Compound; Case; Theory; Remark; Formation energy of the most stable site plus percolation barrier for migration, charge +1 [eV]
interstitial H in amorphous In-W oxide (In:W = 14:1); 156-atom sample no. 5, Fermi level at the conduction band minimum, against ½H2; HSE06 (relaxed in HSE06); "a learned potential made the glass; the activation energy is too high, to judge by measurements on In-Ga-Zn oxides"; -0.11